Calculated properties

| compound | symmetry | functional | D(E) averaged from about 0.2 eV below to about 0.2 eV above E_F [states/eV per atom] | average band velocity magnitude at E_F [10⁵ m/s] |
|---|---|---|---|---|
| ZrAuAg2 | I4/mmm, no. 139 | HSE06 | 0.474 | 5.070 |